With r2SCAN+U+rVV10 shifted to the HSE06 gap, we obtain for NiCuCsCl6 (C2, no. 5) a refractive index n (λ → ∞) of 2.30, an optical permittivity ε_opt of 5.28, a refractive index at 589 nm of 1.33, an optical birefringence (λ → ∞) of 0.936, an optical birefringence at 589 nm of 0.979 and a direct absorption onset at α = 1 μm⁻¹ of 1.11 eV.

Calculations on Hg3PCl3 (P-3m1) with r2SCAN+rVV10 yield a hull distance of 37 meV atom⁻¹, an energy of cohesion of 2.01 eV per atom, a mass density of 6.69 g/cm3 and an E_form (SOC) of -0.622 eV per atom.

Calculations on Mn2Sr5N6 (C2/c, no. 15) with r2SCAN yield a calculated VBM–CBM gap of 0.4 eV.

With r2SCAN+rVV10, we obtain for BiAuCa2 (P4/mmm, no. 123) an imaginary dielectric function ε_2 (interband only) at 0.5 eV of 9.8, an imaginary dielectric function ε_2 (interband only) at 0.75 eV of 15, an imaginary dielectric function ε_2 (interband only) at 1 eV of 11, an imaginary dielectric function ε_2 (interband only) at 1.25 eV of 19, an imaginary dielectric function ε_2 (interband only) at 1.5 eV of 34 and an imaginary dielectric function ε_2 (interband only) at 2 eV of 15.

Calculations on NpNi2NaO6 (R3, no. 146) with r2SCAN+U yield an in-plane (ab) hole effective mass of 12 m_e and a hole effective mass along [001] of 16 m_e.

With r2SCAN shifted to the HSE06 gap, we obtain for KAuS5 (Ibam) a refractive index n (λ → ∞) of 2.29, an optical permittivity ε_opt of 5.24, a refractive index at 589 nm of 2.45, an optical birefringence (λ → ∞) of 0.366, an optical birefringence at 589 nm of 0.490 and a direct absorption onset at α = 1 μm⁻¹ of 2.77 eV.

Calculations on V2MgO4 (Cm, no. 8) with r2SCAN+U yield an electron effective mass m* of 21.00 m_e.

With r2SCAN, we obtain for RhRu2Zr4 (R-3m, no. 166) a PDOS(E_F) of zirconium 4d orbitals per eV per atom of Zr of 0.49, a PDOS(E_F) of ruthenium 4d orbitals per eV per atom of Ru of 0.23 and a PDOS(E_F) of rhodium 4d orbitals per eV per atom of Rh of 0.14.